chalcopyrite LiAlTe2
functional: r2SCAN
shear modulus: 15 GPa
Young's modulus: 38 GPa

orthorhombic strontium vanadium oxide (SrV2O6) [#62]
functional: r²SCAN+U
shear modulus: 46 GPa
Young's modulus: 116 GPa